Calculated properties

## interface between Au(001) and LiYF4(112)
r2SCAN+rVV10 results
equilibrium interfacial distance d0: 2.34 Å

## tetragonal CdZnTe2(100) [zincblende (110)] with a cubic ZnTe(110) overlayer, fit 4
r2SCAN+rVV10 with dielectric-dependent hybrid r2SCAN band edges results
remark: this method missed its lab check
valence band offset of ZnTe with respect to CdZnTe2: -0.26 eV
conduction band offset of ZnTe with respect to CdZnTe2: 0.23 eV

## Ga in place of Ge or Si at the interface of NiSi0.5Ge0.5(10-1) on Si0.5Ge0.5(111), 1.88×10¹⁴ per cm²
HSE results
remark: an idealized interface; the same calculation in r2SCAN failed its lab check
electron injection barrier at the contact: 0.61 eV
Schottky barrier height to p-type material, φBp: 0.31 eV

## β-Al0.25In0.25Ga1.5O3/β-(AlxGa1−x)2O3 (x = 0.125) heterojunction, coherently strained to (001)-oriented β-Al0.25Ga1.75O3
a dielectric-dependent hybrid with spin–orbit coupling results
conduction band offset of β-Al0.25Ga1.75O3 with respect to β-Al0.25In0.25Ga1.5O3: 0.216 eV
theoretical band gap of β-Al0.25In0.25Ga1.5O3: 5.082 eV
theoretical band gap of β-Al0.25Ga1.75O3: 5.297 eV

## amorphous Be0.8Al0.2O1.1–monolayer MoS2 interface
dielectric-dependent PBE0 results
remark: a learned potential made the glass; this method failed its lab check
theoretical band gap of the dielectric: 8.001 eV

## β-Ga2O3/β-(AlxGa1−x)2O3 (x = 0.625) heterojunction, coherently strained to (010)-oriented β-Al1.25Ga0.75O3
a dielectric-dependent hybrid with spin–orbit coupling results
remark: this method failed a lab check: barrier for holes
valence band offset of β-Ga2O3 with respect to β-Al1.25Ga0.75O3: 0.065 eV

## tetragonal CuInSe2(101) with a tetragonal ZnGeAs2(101) overlayer, fit 2
r2SCAN+rVV10 with dielectric-dependent hybrid r2SCAN band edges results
remark: this method missed its lab check
valence band offset of ZnGeAs2 with respect to CuInSe2: 0.46 eV
conduction band offset of ZnGeAs2 with respect to CuInSe2: 0.66 eV

## crystalline Ti3Pt/amorphous HfO2 stack, with 2 O/nm² at the interface
r²SCAN results
remark: a learned potential made the glass
metal work function after separation from the dielectric: 3.891 eV
unrelaxed work of separation: 4.227 J m⁻²

## amorphous Hf2Pr2O7–GaN interface
r2SCAN with hybrid band edges results
remark: a learned potential made the glass; this method failed a lab check: barrier for electrons; 4f levels left out
conduction band offset of Hf2Pr2O7 with respect to GaN: 1.602 eV

## rhombohedral LiTaO3(11-20)/tetragonal MgAs4(103)
r2SCAN+rVV10 results
work of separation: 0.81 J m⁻²
minimum distance across the interface d_min: 1.84 Å
interfacial dipole: -1.05 eV

## cubic YMg(100)/cubic ZnGa2O4(100) interface
r2SCAN+rVV10 with HSE06 band edges results
remark: this method failed a lab check: a barrier's change between two metals on one substrate
n-type Schottky barrier: 0.31 eV
p-type Schottky barrier: 4.11 eV

## amorphous Hf2Lu2O7 on GaN
r²SCAN results
remark: a learned potential made the glass
dielectric film density: 9.002 g/cm3
ion-clamped dielectric constant of the insulator: 3.816

## GaP(110)/CoSi interface
r²SCAN results
interfacial energy σ: 1.88 J m⁻²

## BP(110)/Re interface
r2SCAN with HSE06 band edges results
remark: this method failed a lab check: a barrier's change between two contacts on one III–V crystal; this method failed a lab check: a barrier's change between two nitrides or other such compounds on Si or Ge
n-type Schottky barrier: 1.17 eV
p-type Schottky barrier: 0.77 eV

## interface between Bi(0001) and BaO(001)
r2SCAN+rVV10 results
equilibrium interfacial distance d0: 2.79 Å

## Cu3Au(111) on GeO2(110) (rutile structure)
r2SCAN+rVV10 results
equilibrium interfacial distance d0: 2.01 Å